Calculated properties

crystal & system & functional & remark & isotropic hyperfine coupling constant of ¹⁷⁷Hf [MHz] & ¹⁷⁷Hf anisotropic hyperfine parameter b (A∥ = a + 2b) [MHz] \\
\hline
monoclinic hafnium dioxide & O-site Br, charge +2, spin 1/2, on the O site with 3 Hf at a mean 2.08 Å, about C1 symmetry, nucleus: Hf with 7 O at 2.04 to 2.30 Å, 2.12 Å from the atom with the most spin & DD-PBE0 on HSE06 geometries & this charge is never the stable one; the isotropic part lacks core polarization & -14.6 & -0.60 \\